HSE gives nitrogen at the selenium position (next to 2 Cu and 2 Ge) in orthorhombic Cu2GeSe3 (space group Imm2, no. 44) (1 in every 15 substituted) an energy of substitution of 2.10 eV.
GGA-PBEsol predicts that Zr2Ge (space group P-62m, no. 189) (remark: without LO-TO splitting) has a maximum zone-center phonon frequency (no LO-TO splitting) of 276 cm-1.
PET-OMat-S (machine-learned potential) gives V8Co3Pd9 (space group Cm) a V/N of 13.8 Å3/atom.
r2SCAN+rVV10 gives ZrNb2Te6 (space group C2/m) a calculated energy band gap of 0.00 eV.
r2SCAN+rVV10 predicts that a neutral vacant oxygen site in LaCu2BiO2Te2 (space group P4mm, no. 99) (32-atom host supercell, chemical potentials taken from the elemental phases) (remark: doubtful: it includes the strain energy of another functional's geometry) has an energy of formation of 4.32 eV.
HSE gives Nb5Co4Ru2Pt (space group Imm2, no. 44) a DOS near EF (about ±0.4 eV) of 0.604 states/eV per atom.
HSE12s predicts that a neutral Rh vacancy (4-fold site) in La2Rh3GaSi4 (space group P-4m2) (30-atom cell) has a DOS near EF (about ±0.4 eV) of 0.369 states/eV per atom.
GGA-PBEsol gives Se substituting for Sb (next to 3 Al, 1 In and 2 Sb) in In2AlSb3 (space group P1) (1 in 18) a DOS near EF (about ±0.4 eV) of 0.394 states/eV per atom.